Calculated properties

At the RPBE on r2SCAN geometries level, manganese at an interstitial site in tantalum [P4_2/mnm, No. 136] (remark: not checked against measurements) shows a solution energy (against bulk Mn) of 1.66 eV.
At the r²SCAN level, an O atom (bonded to 1 Ga and 2 Zn; 3.13 Å from the defect) at interstitial H (charge -1; as H on metal; nearest metals Ga at 1.6 Å, Zn at 2.2 Å, Ga at 2.5 Å, Zn at 2.9 Å and Zn at 3.0 Å) in amorphous Ga-Zn oxide (Ga:Zn = 1:1) (remark: not checked against measurements; a learned potential made the glass; usually not the lowest form at this charge; without the cell's charged background, about 0.2 eV higher per unit of positive charge; with the core hole its sign may differ) shows an initial-state O 1s binding-energy shift (relative to its element's mean in the defect-free film) of -0.52 eV and an initial-state O 1s binding-energy shift (relative to the same atom without the defect) of -0.06 eV.